First-principles data

1. Te2Se (space group R3m), at 0.5 GPa: DFT-LDA average volume per atom 28 Å³ per atom
2. WAs2 (space group Cmc21), -0.5% uniaxial strain along [001]: GGA-PBEsol average volume per atom 17 Å³ per atom
3. Li3SbS4 (space group I4/mmm), at 3 GPa: r²SCAN average volume per atom 17 Å³ per atom
4. CsNa2P (space group R3m): GGA-PBEsol average volume per atom 34 Å³ per atom
5. BaTiP2 (space group P4/nmm): r²SCAN average volume per atom 26 Å³ per atom
6. Zn2GaAl (space group C2/m), -1.2% biaxial strain in the (001) plane: GGA-PBEsol average volume per atom 15 Å³ per atom
7. K2Ti4O9 (space group C2/m), -1.2% uniaxial strain along [010]: HSE average volume per atom 13 Å³ per atom
8. ordered RhPdSb0.5As0.5 (space group P4mm), -2% uniaxial strain along [110]: MACE-MPA-0 (machine-learned potential) average volume per atom 17 Å³ per atom
9. ordered Rb0.5K0.5GeH3 (space group Pm): GGA-PBEsol average volume per atom 17 Å³ per atom
10. BaRh3Zn2 (space group P6/mmm), -2.4% biaxial strain in the (0001) plane: vdW-DF-C09 average volume per atom 17 Å³ per atom
11. In2Ga4Te5Se (space group Cm): r2SCAN+D3(BJ) average volume per atom 31 Å³ per atom
12. BaPbIn4O8 (space group Pm): SevenNet-l3i5 (machine-learned potential) average volume per atom 20 Å³ per atom
13. COS (space group R3m), +2% biaxial strain in the (10-10) plane: HSE06+D3 average volume per atom 24 Å³ per atom
14. ordered Hg0.5Zn0.5S0.5Se0.5 (space group P3m1): Stillinger-Weber (force field) average volume per atom 24 Å³ per atom
15. Ni7Au2 (space group P-62m): HSE (remark: doubtful) average volume per atom 13 Å³ per atom
16. PbHgS2 (space group P4/mmm): BEEF-vdW average volume per atom 26 Å³ per atom